With r2SCAN+rVV10, we obtain for Ge(100)-(2×1), with one OH and one H on each dimer, and every OH on the same side of the row, after replacing 3.1 OH per nm² by Cl (1.28 nm² cell) (remark: this method missed its lab check on level shifts) a HOMO level of the slab's upper half relative to vacuum of -5.94 eV and a lowest empty level of the top half of the slab, measured from vacuum of -4.54 eV.

With HSE06//r2SCAN+rVV10, we obtain for hydroxylated m-ZrO2 (001) surface, bridging OH density 7.5 nm⁻², following replacement of 5.6 OH nm⁻² by F (1.07 nm² slab cell) a HOMO level of the slab's upper half relative to vacuum of -8.72 eV and a lowest empty level of the top half of the slab, measured from vacuum of -3.19 eV.

Calculations on GaN(10-10), with one F on each top Ga and one H on each top N (0.99 nm² slab cell) with r2SCAN+rVV10 yield a HOMO level of the slab's upper half relative to vacuum of -8.07 eV and a lowest empty level of the top half of the slab, measured from vacuum of -5.13 eV.

Calculations on 4H-SiC(000-1) with a full H monolayer on the surface C atoms, after 1.0 nm⁻² of the H have been replaced by Br (0.98 nm² slab cell) with r2SCAN+rVV10 (remark: on the hexagonally stacked one of this polytype's two terraces; this method missed its lab check on level shifts) yield a HOMO level of the slab's upper half relative to vacuum of -4.57 eV and a lowest empty level of the top half of the slab, measured from vacuum of -1.78 eV.